DFT results

Ga6O18Sc5Y in P3; PBEsol; CBM effective mass 0.42 mₑ
BeNaP in P4/nmm; sX-LDA; CBM effective mass 0.46 mₑ
HfTeHI in R3m, sheet, 1 layer; LDA; CBM effective mass 1.13 mₑ
Br3ClFr3K in Amm2; r2SCAN; CBM effective mass 0.37 mₑ
FrKCl2 in R-3m; PBEsol+SOC; CBM effective mass 0.38 mₑ
ordered Al0.5In0.5P0.25As0.25Sb0.5 in Amm2; r2SCAN; CBM effective mass 0.13 mₑ
ordered CdS0.75Te0.25 in Cm; PBEsol; CBM effective mass 0.09 mₑ
1T-CaI2; r²SCAN+D3(BJ)-ATM; CBM effective mass 0.75 mₑ
SSe3SiSn2 in Cm; TASK; CBM effective mass 0.65 mₑ
ordered In0.25Ga0.75Te0.5Se0.5 in Cm, 2D slab, 1 layer; r²SCAN+D3(BJ); CBM effective mass 0.17 mₑ
Cd4ZnSe5 in R3m; LDA (remark: doubtful: the gap is so narrow that the bands may be inverted); CBM effective mass 0.03 mₑ
AlAs2B3NP in Amm2; GFN1-xTB (tight binding); CBM effective mass 0.32 mₑ